DFT results

C6H4N4O3Zn [P21/c], vacant H site (VH), defect on 4e at 0.47, 0.63, 0.23, at the chemical potentials of the phases the host would decompose to
functional: r2SCAN+rVV10 with HSE06 band edges
remark: further charges may be stable
formation energy for E_F in the middle of the band gap: 1.63 eV

BaYAgSe3 [Cmcm], K atom occupying a Ba lattice site (KBa), under the most favorable growth conditions for the defect
functional: r2SCAN+rVV10 with HSE06 band edges
formation energy for E_F in the middle of the band gap: -0.32 eV

wurtzite-stannite Cu2HgSiSe4, P atom occupying a Si lattice site (PSi), under the most favorable growth conditions for the defect
functional: r2SCAN with HSE06 band edges
formation energy for E_F in the middle of the band gap: 1.07 eV

CuCdAlTe3 [Cm], Li atom occupying a Cd lattice site (LiCd), under the most favorable growth conditions for the defect
functional: r2SCAN+rVV10 with HSE06 band edges
formation energy for E_F in the middle of the band gap: -0.19 eV